Computed values

Calculations on In2C3N6 [#12] (-1.5% uniaxial strain along [100]) with r²SCAN (remark: without LO-TO splitting) yield a top optical phonon of 2130 cm-1.

With r²SCAN, we obtain for Pd3Nb3Ti3ZrHf2 [#35] an energy of formation of -0.33 eV/atom.

Calculations on Al5PAs3Sb [#44] with PET-MAD-S 1.6+D3(BJ) (machine-learned potential) yield a shear modulus (Hill average) of 38.10 GPa, a Young's modulus (Hill average) of 96.28 GPa, a Poisson's ratio (Hill average) of 0.264, a Vickers hardness (empirical estimate) of 5.753 GPa, a longitudinal speed of sound in a polycrystal of 5.699 km/s and a transverse speed of sound in a polycrystal of 3.229 km/s.

Calculations on GaRh2Mn [#225] (+1.5% uniaxial strain along [001]) with MACE-MPA-0 (machine-learned potential) yield an energy relative to the unstrained cell of 1.245 meV/atom and a uniaxial stress, positive in tension of 1.843 GPa.

With GGA-PBEsol, we obtain for Mo3TaW2 [#10] (on the lattice of Ti2TaMo3) a calculated band gap of 0.00 eV.

With r²SCAN, we obtain for GaAl2InAsP3 [#6] (remark: without LO-TO splitting) a top optical phonon of 428 cm-1.

Calculations on Hf2CSe [#166] with rSCAN (remark: doubtful: it includes the strain energy of another functional's geometry) yield an energy of formation of -1.27 eV/atom.

Calculations on SnBe2SiP4 [#82] (+3% biaxial strain in the (001) plane) with r²SCAN yield a lowest optical phonon at the zone centre (negative if imaginary) of 141.8 cm⁻¹, a mean electronic relative permittivity of 9.354 and a long-wavelength refractive index (mean over directions) of 3.058.

Calculations on Al2InSc3N6 [#164] with r²SCAN yield a lattice constant a of 3.117 Å, a lattice constant c of 15.12 Å, a density of 5.060 g/cm³ and a mean distance to the nearest neighbour of 2.173 Å.

Calculations on YScSb2O8 [I-4m2] with MACE-MPA-0 (machine-learned potential) yield a shear modulus (Hill average) of 48.70 GPa, a Young's modulus (Hill average) of 129.6 GPa, an elastic constant C11 of 206.2 GPa, an elastic constant C12 of 61.88 GPa, an elastic constant C13 of 90.27 GPa and an elastic constant C33 of 275.0 GPa.

Calculations on ZrCuAuZn [F-43m] with TM (remark: doubtful: it includes the strain energy of another functional's geometry) yield an energy of formation of -0.32 eV/atom.

With HSE, we obtain for AlCuRh2 [#123] an elastic constant C13 of 171.4 GPa, an elastic constant C33 of 284.3 GPa, an elastic constant C44 of 126.3 GPa, a Poisson's ratio (Hill average) of 0.317, a longitudinal speed of sound in a polycrystal of 5.837 km/s and a transverse speed of sound in a polycrystal of 3.019 km/s.